Computed values

crystal, space group, method, cell volume per atom [Å³ per atom]
ordered In0.25Sc0.25Al0.5N, P-42m, PBE, 12.8
ScRuGe2, Fm-3m, r²SCAN+SOC, 15.8